DFT results

CoHf2 (I4/mcm) | DFT-r2SCAN | electronic density of states near the Fermi level (within about 0.2 eV): 0.942 states/eV per atom